Relaxed structures from a DFT study of a free-standing 1.83 nm thick (100) film of TaP (I41md); 11 atomic layers

They can include metastable forms, forms that only their symmetry keeps from distorting, and reference structures, such as a clean host or a free molecule. Many lattices were held, and may come from another functional.

A film (22 P and 22 Ta atoms), relaxed in PBEsol:
44
Lattice="3.3248 0 0 0 11.3964 0 0 0 31.6" pbc="T T F"
P 0 4.545 7.525
P 1.662 7.555 7.549
Ta 0 0.27 7.678
Ta 1.662 2.709 7.701
Ta 1.662 5.663 9.075
Ta 0 8.533 9.137
P 1.662 10.509 9.152
P 0 1.946 9.352
P 0 4.788 10.821
P 1.662 7.584 10.796
Ta 1.662 2.889 10.935
Ta 0 11.383 10.875
P 0 1.892 12.542
Ta 1.662 5.703 12.477
Ta 0 8.53 12.47
P 1.662 10.425 12.508
P 0 4.753 14.142
P 1.662 7.594 14.141
Ta 1.662 2.858 14.172
Ta 0 11.375 14.161
P 0 1.888 15.8
Ta 1.662 5.693 15.8
Ta 0 8.532 15.8
P 1.662 10.427 15.8
Ta 1.662 2.858 17.428
Ta 0 11.375 17.439
P 0 4.753 17.458
P 1.662 7.594 17.459
P 0 1.892 19.058
Ta 1.662 5.703 19.123
Ta 0 8.53 19.13
P 1.662 10.425 19.092
Ta 1.662 2.889 20.665
Ta 0 11.383 20.725
P 0 4.788 20.779
P 1.662 7.584 20.804
P 0 1.946 22.248
P 1.662 10.509 22.448
Ta 1.662 5.663 22.525
Ta 0 8.533 22.463
Ta 0 0.27 23.922
Ta 1.662 2.709 23.899
P 0 4.545 24.075
P 1.662 7.555 24.051

A film (22 P and 22 Ta atoms), relaxed in r2SCAN:
44
Lattice="3.3248 0 0 0 11.3964 0 0 0 31.6" pbc="T T F"
P 0 4.552 7.421
P 1.662 7.566 7.484
Ta 0 0.296 7.599
Ta 1.662 2.708 7.623
Ta 1.662 5.668 9.002
Ta 0 8.523 9.081
P 1.662 10.51 9.078
P 0 1.944 9.292
P 0 4.788 10.771
P 1.662 7.577 10.757
Ta 0 11.385 10.826
Ta 1.662 2.885 10.889
Ta 1.662 5.7 12.445
Ta 0 8.526 12.441
P 0 1.889 12.51
P 1.662 10.425 12.474
P 0 4.751 14.129
P 1.662 7.589 14.125
Ta 0 11.375 14.145
Ta 1.662 2.852 14.158
P 0 1.884 15.8
Ta 1.662 5.693 15.8
Ta 0 8.527 15.8
P 1.662 10.426 15.8
Ta 1.662 2.852 17.442
P 0 4.751 17.471
P 1.662 7.589 17.475
Ta 0 11.375 17.455
P 0 1.889 19.09
P 1.662 10.425 19.126
Ta 1.662 5.7 19.155
Ta 0 8.526 19.159
Ta 1.662 2.885 20.711
P 0 4.788 20.829
P 1.662 7.577 20.843
Ta 0 11.385 20.774
P 0 1.944 22.308
Ta 0 8.523 22.519
P 1.662 10.51 22.522
Ta 1.662 5.668 22.598
Ta 0 0.296 24.001
Ta 1.662 2.708 23.977
P 1.662 7.566 24.116
P 0 4.552 24.179

A film (22 P and 22 Ta atoms, net moment 1.1 μB), relaxed in r2SCAN:
44
Lattice="3.3248 0 0 0 11.3964 0 0 0 31.6" pbc="T T F"
P 0 4.565 7.428
P 1.662 7.568 7.478
Ta 0 0.269 7.601
Ta 1.662 2.734 7.629
Ta 1.662 5.674 9.009
Ta 0 8.52 9.081
P 1.662 10.501 9.085
P 0 1.94 9.282
P 0 4.783 10.772
P 1.662 7.578 10.759
Ta 0 11.387 10.826
Ta 1.662 2.879 10.878
Ta 1.662 5.699 12.445
Ta 0 8.527 12.442
P 0 1.89 12.508
P 1.662 10.427 12.474
P 0 4.75 14.129
P 1.662 7.589 14.125
Ta 0 11.376 14.144
Ta 1.662 2.852 14.156
P 0 1.885 15.8
Ta 1.662 5.693 15.8
Ta 0 8.528 15.8
P 1.662 10.427 15.8
Ta 1.662 2.852 17.444
P 0 4.75 17.471
P 1.662 7.589 17.475
Ta 0 11.376 17.456
P 0 1.89 19.092
P 1.662 10.427 19.126
Ta 1.662 5.699 19.155
Ta 0 8.527 19.158
Ta 1.662 2.879 20.722
P 0 4.783 20.828
P 1.662 7.578 20.841
Ta 0 11.387 20.774
P 0 1.94 22.318
Ta 0 8.52 22.519
P 1.662 10.501 22.515
Ta 1.662 5.674 22.591
Ta 0 0.269 23.999
Ta 1.662 2.734 23.971
P 1.662 7.568 24.122
P 0 4.565 24.172
